Within r2SCAN with half a core hole, the O atom (of those within 4 Å) whose 1s level changes most at an O vacancy (charge +2) in amorphous form of InGaZnO4 (remark: such values missed their lab check; a learned potential made the glass; some sites include a lasting rearrangement of the glass) is found to have an O K-edge XAS onset energy averaged over the 3 sites coordinated by 3 In (at a cross section of 0.25 Mb, broadened by 1 eV, aligned to the experimental ZnO peak) of 530.94 eV, a mean O K-edge onset energy of the 7 sites coordinated by 1 In and 2 Ga (at a cross section of 0.25 Mb, 1 eV broadening, aligned to the experimental ZnO peak) of 532.15 eV and a ⟨E_onset⟩ of the O K edge (mean of 8 sites coordinated to 1 In + 1 Ga + 1 Zn, σ_abs = 0.25 Mb, broadening 1 eV, aligned to exp. ZnO peak) of 531.58 eV.

An O atom (of a hydroxyl; neighbours Zn at 2.17 Å (which has 5 O), In at 2.19 Å (5 O), In at 2.34 Å (6 O); H at 0.969 Å; 0.97 Å from the defect) at interstitial H (charge +1; as a hydroxyl; nearest metals Zn at 2.5 Å, In at 2.6 Å, In at 2.6 Å, In at 3.0 Å and Zn at 3.2 Å) in amorphous indium-zinc oxide (5:1 In:Zn) (broadening width 1 eV, energies corrected to reproduce the experimental peak in ZnO) was studied in LAK with a full core hole on r2SCAN geometries (remark: such values missed their lab check; a learned potential made the glass), where its O K-edge XANES onset energy at σ = 0.25 Mb equals 532.90 eV, its centre of gravity of the oxygen K-edge X-ray absorption spectrum over 528–548 eV equals 538.67 eV, its O K-edge NEXAFS peak position (1st of 3) equals 534.9 eV, its energy of the 2nd of 3 peaks in the O K-edge XANES equals 536.9 eV and its E_peak (O K-edge absorption, peak 3 of 3) equals 540.5 eV.